Task: estimate the HSE06 result for Al on Si's site next to a vacancy of O in alpha-quartz SiO2 (P3221) (net spin 0 μB at charge +1 and 1 μB at charge 0, in a metastable form at charge 0) (remark: one charge is never the lowest (negative U); from an extrapolated curve; such values missed their lab check).
Answer: Franck–Condon energy EFC in final charge state 0, from the ground-state geometry of initial charge state +1 1.85 eV

Task: estimate the HSE06 result for a defect pair of substitutional vanadium on the Si site and a C vacancy in 4H-SiC (hexagonal-site C plus hexagonal-site Si, spin moment 2 μB at q = +1, 1 μB at q = 0) (remark: the spin is unsure; such values missed their lab check).
Answer: Franck–Condon energy EFC in final charge state +1, from the ground-state geometry of initial charge state 0 0.52 eV, Huang-Rhys parameter for charge state +1, from the relaxed geometry of charge state 0 12, effective phonon energy ħΩ in charge state +1, along the +1/0 configuration coordinate 39 meV, Franck–Condon energy EFC in final charge state 0, from the ground-state geometry of initial charge state +1 0.51 eV, Huang-Rhys parameter for charge state 0, from the relaxed geometry of charge state +1 11 and effective phonon energy ħΩ in charge state 0, along the +1/0 configuration coordinate 40 meV

Task: estimate the DD-r2SCAN result for an O–H defect pair (O(N)–H(i)) in AlN (N↑ − N↓ equivalent to 1 μB at q = +1 and 0 μB at q = 0) (remark: one charge is never the lowest (negative U); such values missed their lab check).
Answer: Franck–Condon energy EFC in final charge state +1, from the ground-state geometry of initial charge state 0 1.31 eV, Huang-Rhys parameter for charge state +1, from the relaxed geometry of charge state 0 19, effective phonon energy ħΩ in charge state +1, along the +1/0 configuration coordinate 63 meV, Franck–Condon energy EFC in final charge state 0, from the ground-state geometry of initial charge state +1 1.70 eV, Huang-Rhys parameter for charge state 0, from the relaxed geometry of charge state +1 22 and effective phonon energy ħΩ in charge state 0, along the +1/0 configuration coordinate 75 meV

Q: What does HISS give for a S–vacancy defect pair (S(O)–V(O)) in baddeleyite-type HfO2 (first O site 3-coordinate by Hf, mean 2.08 Å, second O site 3-coordinate by Hf, mean 2.08 Å, spin-only moments 1 μB (charge +3) and 0 μB (charge +2), charge +3 in a higher-lying local minimum) (remark: it has rearranged away from the named sites; one charge is never the lowest (negative U); such values missed their lab check)?
A: The Franck–Condon energy EFC in final charge state +3, from the ground-state geometry of initial charge state +2 is 1.14 eV, the Huang-Rhys parameter for charge state +3, from the relaxed geometry of charge state +2 is 36, the effective phonon energy ħΩ in charge state +3, along the +3/+2 configuration coordinate is 26 meV, the Franck–Condon energy EFC in final charge state +2, from the ground-state geometry of initial charge state +3 is 1.33 eV, the Huang-Rhys parameter for charge state +2, from the relaxed geometry of charge state +3 is 40 and the effective phonon energy ħΩ in charge state +2, along the +3/+2 configuration coordinate is 28 meV.

Q: What does HISS give for a substitutional Au impurity (Au(C)) in cubic diamond (C) (N↑ − N↓ equivalent to 3 μB at q = 0 and 2 μB at q = -1) (remark: such values missed their lab check)?
A: The Franck–Condon energy EFC in final charge state 0, from the ground-state geometry of initial charge state -1 is 0.22 eV, the Huang-Rhys parameter for charge state 0, from the relaxed geometry of charge state -1 is 7.4, the effective phonon energy ħΩ in charge state 0, along the 0/-1 configuration coordinate is 30 meV, the Franck–Condon energy EFC in final charge state -1, from the ground-state geometry of initial charge state 0 is 0.17 eV, the Huang-Rhys parameter for charge state -1, from the relaxed geometry of charge state 0 is 5.9 and the effective phonon energy ħΩ in charge state -1, along the 0/-1 configuration coordinate is 28 meV.

Q: What does r2SCAN give for Ga on Zn's site next to W on In's site in InGaZnO4 (P2/m) (with its cations ordered, on the In site with 6 O neighbours at a mean 2.19 Å, net spin 1 μB at charge +3 and 2 μB at charge +2) (remark: the pair isn't bound at some charges; from an extrapolated curve; such values missed their lab check)?
A: The Franck–Condon energy EFC in final charge state +2, from the ground-state geometry of initial charge state +3 is 0.74 eV and the Huang-Rhys parameter for charge state +2, from the relaxed geometry of charge state +3 is 17.

Q: What does r2SCAN give for substitutional N on the O site (N(O)) in ordered Hf0.5Zr0.5O2 (Pc) (O site, CN = 2 Hf + 2 Zr, ⟨d⟩ = 2.19 Å, M = 0 μB (q = +7) and 1 μB (q = +6), metastable geometry for q = +6) (remark: it has rearranged away from the named sites; one charge is never the lowest (negative U); an unsure charge correction; a lower structure may be missing; such values missed their lab check)?
A: The Franck–Condon energy EFC in final charge state +7, from the ground-state geometry of initial charge state +6 is 1.09 eV, the Huang-Rhys parameter for charge state +7, from the relaxed geometry of charge state +6 is 27, the effective phonon energy ħΩ in charge state +7, along the +7/+6 configuration coordinate is 34 meV and the effective phonon energy ħΩ in charge state +6, along the +7/+6 configuration coordinate is 32 meV.